Calculated properties

At the HSE06 hybrid DFT level, the (112) face of Sr5Sb3F [No. 140] (terminated by 2 Sr over Sr, from the bulk band edges) shows an ionization potential of 2.61 eV.
According to HSE06 hybrid DFT, the (001) face of Ba3InP3 [No. 62] (terminated by half a layer of Ba over Ba, P, P, P, Ba, In, In, Ba, P, P, P, Ba, 2 Ba and Ba, from the bulk band edges) has an ionization potential of 2.51 eV.
At the HSE06 hybrid DFT level, the (110) surface of Mg2ZnN2 [I4/mmm] (ending in Mg2ZnN2 over Mg2ZnN2, from the bulk band edges) shows an ionization potential of 4.72 eV.
At the r2SCAN meta-GGA level, the (10-1) face of SrTaF7 [No. 11] (terminated by F over 2 F, from the bulk band edges) shows an ionization potential of 10.00 eV.
According to HSE06 hybrid DFT, the (001) face of NaDyNiWO6 [No. 4] (terminated by half a layer of Na2O2 over 2 O, from the bulk band edges) (remark: 4f levels left out) has an ionization potential of 5.87 eV.
According to r2SCAN+U, the (210) face of YCrWO6 [No. 33] (terminated by O (out of 7 O) over 3 O, O, YW, Cr, CrW, 6 O (out of 7 O) and O, from the bulk band edges) has an ionization potential of 6.11 eV.
At the r2SCAN+U level, the (111) face of CuMnVO4 [No. 63] (terminated by half a layer of Mn over O, from the bulk band edges) shows an ionization potential of 5.40 eV.
At the r2SCAN meta-GGA level, the (010) face of Li3NbO4 [No. 13] (terminated by Li over LiO2, from the bulk band edges) shows an ionization potential of 6.61 eV.
At the r2SCAN+U+rVV10 level, the (10-1) face of NH4V(NH3)O(PO4) [No. 4] (terminated by HO over N, from the bulk band edges) shows an ionization potential of 5.56 eV.
At the r2SCAN+U level, the (010) face of fergusonite CeNbO4 (terminated by 2 O over Ce, from the bulk band edges) shows an ionization potential of 4.47 eV.
At the r2SCAN meta-GGA level, the (11-23) surface of Ba2Zr7O16 [R-3] (ending in 2 O over 3 O, from the bulk band edges) shows an ionization potential of 6.49 eV.
According to HSE06 hybrid DFT, the (10-10) face of LiEu4(CN2)3I3 [No. 194] (terminated by I over 2 Eu, from the bulk band edges) has an ionization potential of 3.13 eV.
According to r2SCAN+rVV10, the (110) face of ordered Mg0.75Cd0.25Se [No. 215] (terminated by Mg2Se2 over MgCdSe2, from the bulk band edges) has an ionization potential of 6.40 eV.
At the HSE06 hybrid DFT level, the (100) face of ordered Sr0.5Ca0.5TiO3 [No. 26] (terminated by O over Ti, from the bulk band edges) shows an ionization potential of 7.40 eV.
According to HSE06 hybrid DFT, the (001) face of Sr2PtHfO6 [No. 14] (terminated by 2 O over PtHf, from the bulk band edges) has an ionization potential of 6.03 eV.
According to r2SCAN+rVV10, the (100) face of C12H8Ag2N4 [No. 15] (terminated by half a layer of Ag over N, from the bulk band edges) has an ionization potential of 5.81 eV.
According to HSE06 hybrid DFT, the (010) face of CuAlTeS [No. 9] (terminated by Al over TeS, from the bulk band edges) has an ionization potential of 5.71 eV.
At the r2SCAN meta-GGA level, the (110) face of Ta4Rh5Sb5 [No. 82] (terminated by Rh over TaSb, from the bulk band edges) shows an ionization potential of 4.74 eV.
At the r2SCAN+rVV10 level, the (001) face of Rb2Se5 [No. 19] (terminated by Rb over Se, from the bulk band edges) shows an ionization potential of 3.77 eV.
According to r2SCAN meta-GGA, the (010) face of MgAlO(PO4) [No. 14] (terminated by O over O and AlO, from the bulk band edges) has an ionization potential of 8.45 eV.
At the HSE06 hybrid DFT level, the (001) surface of Sr2CuWO6 [I4/m] (ending in CuWO4 over O, from the bulk band edges) shows an ionization potential of 6.90 eV.
According to r2SCAN meta-GGA, the (10-1) surface of Ca3Fe3N5 [P-1] (ending in Ca over Fe, from the bulk band edges) has an ionization potential of 2.47 eV.
According to HSE06 hybrid DFT, the (103) face of Ba3Lu2O6 [No. 139] (terminated by Ba over 2 O, from the bulk band edges) has an ionization potential of 3.91 eV.
According to HSE06 hybrid DFT, the (11-20) surface of Ge4Te3Se [R3m] (ending in half a plane of Te over Ge, from the bulk band edges) has an ionization potential of 4.60 eV.